Sn2HfGeN4 (space group Cm) by PBE → shortest center-to-vertex distance in the Hf coordination polyhedron 2.037 Å, maximum first-shell Hf–neighbour separation r_max 2.094 Å
NaScHf2O6 (space group Pmm2) by PBEsol (remark: doubtful) → shortest center-to-vertex distance in the Hf coordination polyhedron 1.970 Å
HZO (space group Pc) by PBE → shortest center-to-vertex distance in the Hf coordination polyhedron 2.044 Å, maximum first-shell Hf–neighbour separation r_max 2.271 Å
HfZr3N4 (space group C2/m) by PBEsol → shortest center-to-vertex distance in the Hf coordination polyhedron 2.233 Å, maximum first-shell Hf–neighbour separation r_max 2.268 Å
HfNbV2O8 (space group P2/m) by LDA → shortest center-to-vertex distance in the Hf coordination polyhedron 2.027 Å, maximum first-shell Hf–neighbour separation r_max 2.072 Å
HfTaNb2N4 (space group P2/m) by r²SCAN → shortest center-to-vertex distance in the Hf coordination polyhedron 2.195 Å, maximum first-shell Hf–neighbour separation r_max 2.198 Å
HfSSe (space group C2/m) by PBE+D3(BJ) → shortest center-to-vertex distance in the Hf coordination polyhedron 2.543 Å, maximum first-shell Hf–neighbour separation r_max 2.666 Å
monoclinic hafnium oxide by r²SCAN → shortest center-to-vertex distance in the Hf coordination polyhedron 2.033 Å, maximum first-shell Hf–neighbour separation r_max 2.237 Å
HfTi3O8 (space group Cm) by PBE → shortest center-to-vertex distance in the Hf coordination polyhedron 1.964 Å, maximum first-shell Hf–neighbour separation r_max 2.276 Å
Hf2ZrTiN4 (space group Cm) by LDA → shortest center-to-vertex distance in the Hf coordination polyhedron 2.182 Å, maximum first-shell Hf–neighbour separation r_max 2.257 Å
Hf3Zr2N5 (space group C2/m) by PBE → shortest center-to-vertex distance in the Hf coordination polyhedron 2.244 Å, maximum first-shell Hf–neighbour separation r_max 2.281 Å
Hf3ZrS8 (space group C2/m) by PBE+D3(BJ) → shortest center-to-vertex distance in the Hf coordination polyhedron 2.532 Å, maximum first-shell Hf–neighbour separation r_max 2.538 Å
Hf3Ti3N4O6 (space group Cm) by r²SCAN → shortest center-to-vertex distance in the Hf coordination polyhedron 2.019 Å, maximum first-shell Hf–neighbour separation r_max 2.207 Å
hafnium titanate (space group P2_1) by PBEsol → shortest center-to-vertex distance in the Hf coordination polyhedron 2.030 Å, maximum first-shell Hf–neighbour separation r_max 2.202 Å
HfZrS4 (space group P2/m) by PBE+D3(BJ) → shortest center-to-vertex distance in the Hf coordination polyhedron 2.538 Å, maximum first-shell Hf–neighbour separation r_max 2.542 Å
Hf2WTiO8 (space group C2/m) by PBE → shortest center-to-vertex distance in the Hf coordination polyhedron 2.069 Å, maximum first-shell Hf–neighbour separation r_max 2.110 Å